{"compound": "Rb6BiSb", "space_group": "P-6m2, hexagonal", "method": "r²SCAN+rVV10 shifted to the HSE06 gap", "refractive index for 589 nm light polarised normal to the c axis": 2.22, "n (E ∥ c, λ = 589 nm)": 2.57}
{"compound": "C12H8Br2O", "space_group": "Ccc2, orthorhombic", "method": "r²SCAN+rVV10 shifted to the HSE06 gap", "refractive index along the a axis at 589 nm": 1.65, "RI at 589 nm (along b)": 2.09, "n (E ∥ c, λ = 589 nm)": 1.87}
{"compound": "MgCoCm2O6", "space_group": "P2_1/c, monoclinic", "method": "r²SCAN+U shifted to the HSE06 gap", "n (λ = 589 nm, E at 57° to c)": 2.54, "RI at 589 nm (along b)": 2.54, "index of refraction at 589 nm along a principal axis tilted 22° from a": 2.61}
{"compound": "tetragonal AgI", "method": "r²SCAN shifted to the HSE06 gap with spin–orbit coupling", "refractive index for 589 nm light polarised normal to the c axis": 2.44, "n (E ∥ c, λ = 589 nm)": 2.50, "experiment": "AgI (phase not stated): refractive index 2.218 (single crystal, at 589 nm, in the basal plane, 298 K), refractive index 2.22 (along c)"}
{"compound": "TlPuGeS4", "space_group": "P-1, triclinic", "method": "r²SCAN+rVV10 shifted to the HSE06 gap", "RI at 589 nm (vibration direction 52° from b)": 2.43, "RI at 589 nm (vibration direction 38° from b)": 2.50, "index of refraction at 589 nm along a principal axis tilted 29° from a": 2.55}
{"compound": "KSb4O6I", "space_group": "P6/mmm, hexagonal", "method": "r²SCAN shifted to the HSE06 gap", "refractive index for 589 nm light polarised normal to the c axis": 2.18, "n (E ∥ c, λ = 589 nm)": 1.98}
{"compound": "ZnAl4S7", "space_group": "Pmn21", "method": "r²SCAN+rVV10 shifted to the HSE06 gap", "refractive index along the a axis at 589 nm": 2.15, "RI at 589 nm (along b)": 2.08, "n (E ∥ c, λ = 589 nm)": 2.14}
{"compound": "Ni2FeV3(PO4)6", "space_group": "P1", "method": "r²SCAN+U shifted to the HSE06 gap", "n (λ = 589 nm, E at 43° to c)": 1.63, "RI at 589 nm (vibration direction 22° from b)": 1.82, "index of refraction at 589 nm along a principal axis tilted 39° from a": 1.91}
{"compound": "MgCr2F12", "space_group": "P-1, triclinic", "method": "r²SCAN+U+rVV10 shifted to the HSE06 gap", "n (λ = 589 nm, E at 50° to c)": 1.80, "n (λ = 589 nm, E at 41° to c)": 1.82, "index of refraction at 589 nm along a principal axis tilted 28° from a": 1.87}
{"compound": "CsKCdBr4", "space_group": "P2_1/m, monoclinic", "method": "r²SCAN+rVV10 shifted to the HSE06 gap", "RI at 589 nm (along b)": 1.75, "589 nm index of refraction with vibration direction approximately normal to (100)": 1.76, "n (λ = 589 nm, E at 9° to c)": 1.77}
{"compound": "Na3Ba3AsP2", "space_group": "P-62m, hexagonal", "method": "r²SCAN+rVV10 shifted to the HSE06 gap", "refractive index for 589 nm light polarised normal to the c axis": 3.33, "n (E ∥ c, λ = 589 nm)": 3.17}
{"compound": "Sr3CoIrO6", "space_group": "C2/c, monoclinic", "method": "r²SCAN+U shifted to the HSE06 gap", "n (λ = 589 nm, E at 30° to c)": 1.67, "RI at 589 nm (along b)": 1.90, "index of refraction at 589 nm along a principal axis tilted 33° from a": 2.18}
{"compound": "Rh2(SeO3)3", "space_group": "P6_3/m, hexagonal", "method": "r²SCAN shifted to the HSE06 gap", "refractive index for 589 nm light polarised normal to the c axis": 2.19, "n (E ∥ c, λ = 589 nm)": 2.50}
{"compound": "Ba2NbN3", "space_group": "Cmce", "method": "r²SCAN shifted to the HSE06 gap", "refractive index along the a axis at 589 nm": 2.51, "RI at 589 nm (along b)": 2.62, "n (E ∥ c, λ = 589 nm)": 2.65}
{"compound": "BaGa2Se4", "space_group": "I422", "method": "r²SCAN+rVV10 shifted to the HSE06 gap", "refractive index for 589 nm light polarised normal to the c axis": 2.43, "n (E ∥ c, λ = 589 nm)": 2.62}
{"compound": "CF-type CaAl2O4", "method": "r²SCAN shifted to the HSE06 gap", "refractive index along the a axis at 589 nm": 1.79, "RI at 589 nm (along b)": 1.78, "n (E ∥ c, λ = 589 nm)": 1.78, "experiment": "CaAl2O4 (P21/c): refractive index 1.643 (at 589 nm, single value), refractive index 1.643 (at 589 nm)"}